Computed values

At the r²SCAN level, ordered W<sub>0.5</sub>Mo<sub>0.5</sub>Si<sub>2</sub> [No. 123] shows an absorption cross section per particle volume (C<sub>abs</sub>/V) for a small sphere immersed in water, 400 to 700 nm of 3.1 μm²/μm³ and an absorption cross section per particle volume (C<sub>abs</sub>/V) for a small sphere immersed in water, 700 to 1350 nm of 1.3 μm²/μm³. At the r²SCAN level, GaHf<sub>4</sub>C<sub>2</sub>Sb [No. 187] shows an absorption cross section per particle volume (C<sub>abs</sub>/V) for a small sphere immersed in water, 400 to 700 nm of 19 μm²/μm³ and an absorption cross section per particle volume (C<sub>abs</sub>/V) for a small sphere immersed in water, 700 to 1350 nm of 5.2 μm²/μm³. According to r²SCAN, CaAu8Zn4 [I4/mmm] has an absorption cross section per particle volume (C<sub>abs</sub>/V) for a small sphere immersed in water, 400 to 700 nm of 21 μm²/μm³ and an absorption cross section per particle volume (C<sub>abs</sub>/V) for a small sphere immersed in water, 700 to 1350 nm of 2.5 μm²/μm³. According to r²SCAN, Sn<sub>2</sub>Mn<sub>6</sub>CN [No. 123] has an absorption cross section per particle volume (C<sub>abs</sub>/V) for a small sphere immersed in water, 400 to 700 nm of 17 μm²/μm³ and an absorption cross section per particle volume (C<sub>abs</sub>/V) for a small sphere immersed in water, 700 to 1350 nm of 5.6 μm²/μm³. According to r²SCAN, Co<sub>2</sub>PrB<sub>2</sub>C [No. 139] has an absorption cross section per particle volume (C<sub>abs</sub>/V) for a small sphere immersed in water, 400 to 700 nm of 17 μm²/μm³ and an absorption cross section per particle volume (C<sub>abs</sub>/V) for a small sphere immersed in water, 700 to 1350 nm of 4.5 μm²/μm³. At the r²SCAN level, Y2HfAs3 [P-3m1] shows an absorption cross section per particle volume (C<sub>abs</sub>/V) for a small sphere immersed in water, 400 to 700 nm of 11 μm²/μm³ and an absorption cross section per particle volume (C<sub>abs</sub>/V) for a small sphere immersed in water, 700 to 1350 nm of 11 μm²/μm³. At the r²SCAN level, Rh<sub>6</sub>Mg<sub>5</sub>Sc [No. 65] shows an absorption cross section per particle volume (C<sub>abs</sub>/V) for a small sphere immersed in water, 400 to 700 nm of 23 μm²/μm³ and an absorption cross section per particle volume (C<sub>abs</sub>/V) for a small sphere immersed in water, 700 to 1350 nm of 6.8 μm²/μm³. At the r²SCAN level, BaSrCa2In4 [R-3m] shows an absorption cross section per particle volume (C<sub>abs</sub>/V) for a small sphere immersed in water, 400 to 700 nm of 26 μm²/μm³ and an absorption cross section per particle volume (C<sub>abs</sub>/V) for a small sphere immersed in water, 700 to 1350 nm of 6.5 μm²/μm³. At the r²SCAN level, ZnCaSr<sub>2</sub>Ba [No. 123] shows an absorption cross section per particle volume (C<sub>abs</sub>/V) for a small sphere immersed in water, 400 to 700 nm of 56 μm²/μm³ and an absorption cross section per particle volume (C<sub>abs</sub>/V) for a small sphere immersed in water, 700 to 1350 nm of 9.0 μm²/μm³. At the r²SCAN level, Yb4As2O [I4/mmm] shows an absorption cross section per particle volume (C<sub>abs</sub>/V) for a small sphere immersed in water, 400 to 700 nm of 11 μm²/μm³ and an absorption cross section per particle volume (C<sub>abs</sub>/V) for a small sphere immersed in water, 700 to 1350 nm of 9.5 μm²/μm³. According to r²SCAN, ZnPt<sub>6</sub>Mg<sub>5</sub> [No. 71] has an absorption cross section per particle volume (C<sub>abs</sub>/V) for a small sphere immersed in water, 400 to 700 nm of 21 μm²/μm³ and an absorption cross section per particle volume (C<sub>abs</sub>/V) for a small sphere immersed in water, 700 to 1350 nm of 3.8 μm²/μm³. At the r2SCAN+rVV10 level, Ag<sub>3</sub>Po<sub>2</sub>Cl<sub>2</sub> [No. 12] shows an absorption cross section per particle volume (C<sub>abs</sub>/V) for a small sphere immersed in water, 400 to 700 nm of 11 μm²/μm³ and an absorption cross section per particle volume (C<sub>abs</sub>/V) for a small sphere immersed in water, 700 to 1350 nm of 12 μm²/μm³.